Simulation summary

compound  space group  case  theory  remark  result  observed
amorphous In-Ga-Zn oxide (In:Ga:Zn = 2:1:2)  -  O atom (bonded to 1 In, 1 Ga and 2 Zn; 3.11 Å from the defect) at an O vacancy holding one H (charge -1; as H on metal; the missing O was bonded to 2 In and 2 Zn; nearest metals Zn at 2.0 Å, In at 2.1 Å, In at 2.3 Å, Zn at 2.4 Å and Ga at 2.7 Å)  LAK on r²SCAN geometries  such values missed their lab check; a learned potential made the glass; it may ionize in a larger cell; metals trap two of the electrons, and in HSE06 such forms are almost never as stable as charge +1  ¹⁷O quadrupolar coupling constant C_Q 1.81 MHz  -
bare Ru(0001) slab  -  reaction Hf(NO3)4 → HfN4O11* + O* (in which further bonds part too), supercell area 1.01 nm², p_gas = 10 Pa  transition-state theory on rev-vdW-DF2//r²SCAN+rVV10  this method missed its lab check on sticking probabilities; an upper limit; no saddle was found  log10 of the probability of reaction per gas-surface collision at 250 °C 0.0  -
cubic Y2O3  Ia-3  F on O's site next to a vacancy of O, charge +1, atom: F with 4 Y at 2.35 to 2.41 Å and 4 O at 2.83 to 2.89 Å, part of the defect  r²SCAN ΔSCF  such values missed their lab check, which had only other elements  F 1s core-level shift with respect to F_O in the +1 charge state -0.28 eV; initial-state term of ΔEB(F 1s) (reference: F on the O site, defect charge +1) -0.08 eV; final-state screening term in ΔEB(F 1s) relative to F_O(q = +1) -0.20 eV  -
4H-SiC  P63mc  Zn on C's site, 4H polytype, hexagonal (h) C site, charge -1, 1 unpaired electron, no free-carrier scattering, 1e20 defects/cm³  PBEsol (partly with r²SCAN force constants) + T-matrix and Boltzmann transport  the same calculation in r2SCAN missed its lab check on dopants that give free carriers; leaves out scattering by the defect's spin or reorientation; rough, as its electronic state depends on the k-points; sensitive to a small gap between the defect's levels  average mass-only phonon-defect scattering rate at 2 THz 0.34 ns⁻¹; average mass-only phonon-defect scattering rate at 3 THz 2.1 ns⁻¹; average mass-only phonon-defect scattering rate at 4 THz 9.7 ns⁻¹; average mass-only phonon-defect scattering rate at 6 THz 150 ns⁻¹; average mass-only phonon-defect scattering rate at 8 THz 92 ns⁻¹; average mass-only phonon-defect scattering rate at 12 THz 59 ns⁻¹  -
Cl atom loss from gaseous MoCl2I to form MoClI  -  -  ωB97M-V//ωB97X-D3(BJ)  not checked against measurements  bond dissociation energy at 0 K 3.87 eV  -
hydroxylated α-Al2O3(0001), with 15.3 bridging OH per nm²  -  band of the O-H stretch of OH bonded to two Al (the higher in wavenumber of 2 such; 2 modes per cell) at the reacting site before the step O-H* + Hf(OMe)4 → O-Hf(OMe)3* + MeOH, 1.4 nm² cell  rev-vdW-DF2  not checked against measurements  IR intensity per cell from the dynamic dipole normal to the surface 20 km/mol  -
InGaZnO4 in the amorphous phase  -  O atom (of a hydroxyl; neighbours Ga at 2.02 Å (which has 5 O), Zn at 2.02 Å (5 O), Ga at 2.08 Å (5 O); H at 0.970 Å; 0.97 Å from the defect) at interstitial H (charge +1; as a hydroxyl; nearest metals Ga at 2.4 Å, Ga at 2.7 Å, Zn at 2.7 Å, Ga at 2.8 Å and Ga at 3.2 Å), broadening width 1 eV, energies corrected to reproduce the experimental peak in ZnO  r²SCAN with half a core hole  not checked against measurements; a learned potential made the glass; includes a lasting rearrangement of the glass  O K-edge XANES peak height (absolute cross section, peak 1 of 3) 1.24 Mb; O K-edge XAS intensity at the top of peak 2 of 3 (as a cross section) 1.23 Mb; oxygen K-edge X-ray absorption cross section at peak 3 of 3 0.99 Mb  -
gaseous AlH2Cl  -  name: chlorodihydridoaluminium  ωB97M-V without VV10//ωB97X-D3(BJ)  -  dipole moment 1.26 D  -
tetragonal (P42/nmc) ZrO2 with Cd on 3.12% of the cation sites and compensating vacancies on 1.56% of the O sites  -  stress-free, one quasi-random Zr31CdO63 cell  DFT (PBEsol)  the same calculation in r2SCAN+rVV10 missed its lab check  energy relative to the polar orthorhombic Pca2_1 phase 17.1 meV per formula unit  -
Cu2O(100) with 5.6 bridging OH/nm² (model of native copper oxide)  -  reaction O-H* + Zr(NMe2)4 → O-Zr(NMe2)3* + HNMe2 (Zr(NMe2)4 = tetrakis(dimethylamido)zirconium), supercell area 1.43 nm², p_gas = 10 Pa  transition-state theory on HSE06-D3(BJ)//r²SCAN+rVV10  r2SCAN+rVV10 missed its lab check on sticking probabilities; a higher saddle may lie on the way; an upper limit; includes a rearrangement of the surface; no saddle was found  base-10 logarithm of the per-site net rate in s⁻¹ at 150 °C, assuming no competing reactions 4.2; base-10 logarithm of the per-site net rate in s⁻¹ at 250 °C, assuming no competing reactions 4.1; base-10 logarithm of the per-site net rate in s⁻¹ at 350 °C, assuming no competing reactions 4.1; base-10 logarithm of the per-site net rate in s⁻¹ at 450 °C, assuming no competing reactions 4.1  -
gaseous Si(OEt)2  -  name: diethoxosilicon  CCSD(T)//ωB97X-D3(BJ)  not checked against measurements  vertical ionization energy 9.09 eV; adiabatic ionization energy (AIE) 8.40 eV  -
Ti2AlC  P63/mmc  H bound to the Al vacancy, H adjacent to 3 Ti  r²SCAN+rVV10 on rescaled r²SCAN geometries  not checked against measurements  interstitial H–vacancy binding energy without zero-point correction (positive = attractive) 0.74 eV; zero-point-corrected vacancy binding energy E_bind of interstitial H (ZPE from r2SCAN, positive when binding is favorable) 0.78 eV  -
a single Co adatom on Cu(100) with Al in a quarter of its top layer  -  -  transition-state theory on PBEsol with r²SCAN+rVV10's prefactor  not checked against measurements; the added element's arrangement is assumed  adatom hop rate per path along the easy diffusion direction at 25 °C 0.18 s⁻¹; adatom hop rate per path along the easy diffusion direction at 100 °C 86 s⁻¹; adatom hop rate per path along the easy diffusion direction at 250 °C 99000 s⁻¹; adatom hop rate per path along the easy diffusion direction at 400 °C 4.9e+06 s⁻¹  -
amorphous TiO2 with 4.1 OH/nm²  -  reaction C4H12NOSi* + H2O → C4H13NOSi + OH* at a full inhibitor layer of bis(dimethylamino)dimethylsilane (bound by SiMe2(NMe2)2 + H* → SiC4H12N* + C2H7N; 2.0 per nm²), A = 1.46 nm² per cell  r²SCAN+rVV10  this method missed its lab check on layers' densities and losses; a higher saddle may lie on the way; one patch of a glass that a learned potential made  energy barrier with respect to the adsorbed state 1.15 eV; ΔETS (vs. separated reactants) 0.35 eV  -
neutral H atom interacting with a neutral Cs atom in vacuum  -  lowest state found, classical two-body scattering using the repulsive portion of V(R), COM collision energy  scalar-relativistic ωB97M-V  not checked against measurements  transport cross-section σtr at E = 100 eV 1.40 Å²; transport cross-section σtr at E = 300 eV 0.620 Å²; transport cross-section σtr at E = 1000 eV 0.221 Å²; transport cross-section σtr at E = 3000 eV 0.0715 Å²  -
the gas-phase protolysis Mo(CH2CHCH2)Cp(CO)2 + HI → Mo(CH2CHCH2)I(CO)2 + CpH  -  -  ωB97X-D3(BJ)  -  Mo–C bond distance (reacting bond, first reactant) 2.29 angstrom; Mayer bond order in reactant 1 of the Mo–C bond involved in the reaction 1.94; Hirshfeld charge of Mo in the first reactant 0.38 e; R_H–I (reacting bond in reactant 2) 1.61 angstrom; Mayer bond order of the second reactant's reacting hydrogen–iodine bond 0.99  -
amorphous 5:1:3 indium-gallium-zinc oxide  -  13 non-hydroxyl O atoms (those within 4 Å of the defect) at interstitial H (charge +1; as a hydroxyl; nearest metals Zn at 2.4 Å, In at 2.7 Å, In at 2.9 Å, In at 2.9 Å and In at 2.9 Å)  r2SCAN meta-GGA  not checked against measurements; a learned potential made the glass; includes a lasting rearrangement of the glass; without the cell's charged background, about 0.2 eV higher per unit of positive charge  site-averaged initial-state O 1s CLBE shift relative to the same sites without the defect -0.13 eV  -
bare β-Ga2O3(010)  -  surface O atom (bonded to 4 Ga; 1.7 Å below the surface's top heavy atom; one of 4 alike)  HSE06 ΔSCF on r²SCAN+rVV10 geometries  its lab check passed, but had no case like this; the surface is metastable, as it has a lower form  O 1s core-electron binding energy (CEBE) relative to vacuum after calibration to a single measured line 536.44 eV; O 1s relative binding energy (substrate line set to zero) 0.15 eV  -
diamond cubic elemental silicon  -  Tc(Si) center, most favourable atomic arrangement for each defect charge  HSE06 hybrid DFT  -  transition level ε(0/-) measured from the VBM 0.46 eV; rate of change with pressure of ET − EV for the (0/-1) level -9 meV/GPa; ∂(E_CBM − ε(0/-1))/∂P -8 meV/GPa  Si (Fd-3m): defect level below the conduction band = 0.07 eV (for Tc, acceptor)
reaction MoO2I2(g) + 2/3 NH3(g) → Mo(s) + 1/3 N2(g) + O2(g) + 2 HI(g)  -  -  r²SCAN+rVV10//rev-vdW-DF2  this method missed its lab check, putting depositions too far uphill  electronic contribution to the reaction energy 6.04 eV; reaction free energy at 200 °C with each gas at 1 bar 4.76 eV; reaction free energy at 300 °C with each gas at 1 bar 4.55 eV; reaction free energy at 400 °C with each gas at 1 bar 4.34 eV  -
borosilicate glass (4 B : 15 Si) with a single Al interstitial  -  q = +3, EF = Eg/2 above the VBM, average of the lowest-energy sites of all cells  r2SCAN meta-GGA  not checked against measurements; the glass is a bond-switching model  incorporation energy with respect to bulk Al 4.75 eV; insertion energy relative to an isolated Al atom 1.16 eV  -
LN  R3c  LiNbO3 prototype, [2-1-10] compression, all other stresses zero  r2SCAN meta-GGA  -  transverse strain along [01-10] at 0.8% compressive strain 0.2 %; transverse strain along [01-10] at 2% compressive strain 0.5 %; transverse strain along [01-10] at 4% compressive strain 1.1 %; transverse strain along [01-10] at 6% compressive strain 1.8 %; transverse strain along [01-10] at 8% compressive strain 2.6 %; transverse strain along [01-10] at 10% compressive strain 3.6 %  -
gas-phase ligand exchange Ir(C2H4)2Cp + AlH3 → IrH(C2H4)2 + AlH2Cp  -  -  PBE0-D3(BJ)//ωB97X-D3(BJ)  not checked against measurements; one step's saddle wasn't found in DFT  ΔHTS (298 K, singlet, step 1 of 2, vs. separated reactants) 24.7 kJ mol⁻¹  -
diamond-cubic germanium  -  In(Ge) center, defect charge -1, carrier-phonon scattering not included  r²SCAN + T-matrix and Boltzmann transport  this method missed its lab check on dopants that give free carriers  phonon thermal conductivity at room temperature and a defect density of 1 × 10¹⁷ cm⁻³ 60.3 W/(m·K); lattice thermal conductivity at room temperature for a defect concentration of 1 × 10¹⁸ cm⁻³ 59.9 W/(m·K); lattice thermal conductivity κl (300 K, 1e19 defects/cm³) 56.4 W/(m·K); phonon thermal conductivity at room temperature and a defect density of 1 × 10²⁰ cm⁻³ 43.6 W/(m·K); phonon thermal conductivity at room temperature and a defect density of 1 × 10²¹ cm⁻³ 24.0 W/(m·K)  -